Computed values

Compound; Case; Functional; Remark; Result
bare Ta(110); "Si atom (in SiH; bonded to H, and to 4 Ta of the surface) of the adsorbed product of the step SiH3* → SiH2* + H* (earlier: SiH4 dissociates at its bond to H), coverage 0.81 per nm²"; r²SCAN+rVV10; the product may have lower forms; "d(Si–H) 1.49 Å; closest Si–Ta contact distance to the surface 2.50 Å; longest Si–Ta bond length to the surface 3.00 Å; vertical distance above the highest heavy atom of the adsorbate-free surface 1.8 Å"
Si(100)-2×1 surface saturated with H–Si–Si–OH dimers, all oriented the same way within a row; Si atom (bonded to 2 H, and to O of the surface) of intact adsorbed SiH2, at a coverage of 0.85/nm²; r²SCAN+rVV10; "the surface is metastable, as it has a lower form; at best metastable, as a reacted form is lower"; "d(Si–H) 1.51 Å; adsorbate–substrate bond distance d(Si–O) 1.89 Å; vertical distance above the highest heavy atom of the adsorbate-free surface 1.3 Å"
bare (0001) face of beta-Si₃N₄; "Si atom (in C6H18N3Si; bonded to H and 3 N, and to N of the surface) of reacted SiH(NMe2)3 (split into C6H18N3Si (on N and Si) and H (on N)), at a coverage of 0.67/nm²"; r²SCAN+rVV10; "the surface is metastable, as it has a lower form; other products may be lower"; "d(Si–H) 1.47 Å; d_min(Si–N) 1.76 Å; largest bonded Si–N distance 2.09 Å; adsorbate–substrate bond distance d(Si–N) 1.82 Å; vertical distance above the highest heavy atom of the adsorbate-free surface 1.4 Å"
Ge(100)-2×1 surface saturated with H–Ge–Ge–OH dimers, all oriented the same way within a row; "Si atom (in HISi; bonded to H and I, and to 2 O of the surface) of reacted SiH2I2 (split into H3IO2Si (with H2O2 from the slab, with no bond to the surface), H (on Ge) and I (on Ge)), at a coverage of 0.78/nm²"; r²SCAN+rVV10; other products may be lower; "d(Si–H) 1.48 Å; d(Si–I) 2.47 Å; closest Si–O contact distance to the surface 1.62 Å; longest Si–O bond length to the surface 1.63 Å; vertical distance above the highest heavy atom of the adsorbate-free surface 1.1 Å"